With r²SCAN, we obtain for intermetallic Fe₅Pd in P6/mmm a largest local moment of 2.96 μ_B, a saturation magnetization of 2.04 T, a modulus of the electron spin polarization P(EF) of 68 % and an energetic preference for ferromagnetism over the lowest-lying alternative ordering of 76 meV per magnetic atom.
With r²SCAN, we obtain for the chromium tantalum oxide CrTaO₄ in Pbcn a largest local moment of 2.34 μ_B, a saturation magnetization of 0.00 T and an energetic preference for ferromagnetism over the lowest-lying alternative ordering of -48 meV per magnetic atom.
With r²SCAN+U, we obtain for Sm6WMo5O18 in P21 (remark: 4f moments left out) a largest local moment of 1.68 μ_B, a saturation magnetization of 0.00 T and an energetic preference for ferromagnetism over the lowest-lying alternative ordering of -72 meV per magnetic atom.
Calculations on TiNiTeO₆ in P312 with HSE yield a largest local moment of 1.77 μ_B, a saturation magnetization of 0.00 T and an energetic preference for ferromagnetism over the lowest-lying alternative ordering of -4 meV per magnetic atom.
Calculations on the cesium lanthanum indium telluride CsLa₄InTe₄ in R3̄m with r²SCAN+rVV10 yield a largest local moment of 0.15 μ_B, a saturation magnetization of 0.01 T, a modulus of the electron spin polarization P(EF) of 64 % and an energetic preference for ferromagnetism over the lowest-lying alternative ordering of 6 meV per magnetic atom.
Calculations on the rubidium tantalum antimonide RbTaSb₂ in C2/c with r²SCAN yield a largest local moment of 0.33 μ_B, a saturation magnetization of 0.00 T, a modulus of the electron spin polarization P(EF) of 0.00 % and an energetic preference for ferromagnetism over the lowest-lying alternative ordering of -6 meV per magnetic atom.
Calculations on the copper scandium oxide CuSc₃O₆ in R3̄ with r²SCAN yield a largest local moment of 1.03 μ_B, a saturation magnetization of 0.00 T and an energetic preference for ferromagnetism over the lowest-lying alternative ordering of -6 meV per magnetic atom.
Calculations on intermetallic Fe₂CoPb in Cmcm with r²SCAN yield a largest local moment of 2.93 μ_B, a saturation magnetization of 1.45 T, a modulus of the electron spin polarization P(EF) of 24 % and an energetic preference for ferromagnetism over the lowest-lying alternative ordering of 45 meV per magnetic atom.
With r²SCAN+U, we obtain for the zinc nickel chromium oxide Zn₅Ni₂₄CrO₃₀ in C2/m a largest local moment of 3.05 μ_B, a saturation magnetization of 0.08 T and an energetic preference for ferromagnetism over the lowest-lying alternative ordering of -82.9 meV per magnetic atom.
Calculations on monoclinic Mo₃Eu₂O₁₂ with r²SCAN+U (remark: the magnetic order is undecided) yield a largest local moment of 5.97 μ_B, a saturation magnetization of 0.59 T and an energetic preference for ferromagnetism over the lowest-lying alternative ordering of 0.0 meV per magnetic atom.
With r²SCAN+rVV10, we obtain for the silver manganese fluoride AgMnF₉ in P3̄ (remark: the magnetic order is undecided) a largest local moment of 2.18 μ_B, a saturation magnetization of 0.26 T and an energetic preference for ferromagnetism over the lowest-lying alternative ordering of 0.1 meV per magnetic atom.
With r²SCAN, we obtain for Sc₁₆Ge₁₁Te in P4̄ (remark: the magnetic order is undecided) a largest local moment of 0.13 μ_B, a saturation magnetization of 0.04 T, a modulus of the electron spin polarization P(EF) of 65 % and an energetic preference for ferromagnetism over the lowest-lying alternative ordering of 3 meV per magnetic atom.